Task: estimate the HSE06 hybrid DFT result for PdCu₁₅ [P6̄m2, #187].
Answer: volume 12.3 Å³/atom

Q: What does DFT (PBEsol) give for TaNbCr₂Mo₂ [Imm2, #44]?
A: The energy of formation is 0.03 eV/atom.

Task: estimate the PET-OMat-S (machine-learned potential) result for CaMgSb [I4/mmm, #139].
Answer: volume 27.0 Å³/atom

Q: What does r2SCAN meta-GGA give for RbYIn₂Br₆ [R3, #146]?
A: The volume is 39.5 Å³/atom.

Q: What does r2SCAN meta-GGA give for Al₆AsP₅ [Cm, #8] (-1% [001] uniaxial strain)?
A: The hole mass (harmonic mean over directions) is 0.381 m_e, the energy relative to the unstrained cell is 0.907 meV/atom and the uniaxial stress, positive in tension is -1.357 GPa.

Q: What does DD-PBE0 give for K2LaNb5O15 [P4/mbm] (-3.6% biaxial strain in the (001) plane, other dimensions held)?
A: The computed band gap is 3.57 eV.

Q: What does r2SCAN meta-GGA give for CsKZn₂As₂ [P3̄m1, #164]?
A: The elastic constant C13 is 9.33 GPa, the elastic constant C33 is 50.27 GPa, the elastic constant C44 is 15.73 GPa, the Poisson's ratio (Hill average) is 0.215, the longitudinal speed of sound in a polycrystal is 3.937 km/s and the transverse speed of sound in a polycrystal is 2.373 km/s.

Q: What does vdW-DF3-opt2 give for HfMoPtS6 [P3m1]?
A: The density of states within about 0.2 eV of the Fermi level is 0.193 states/eV per atom.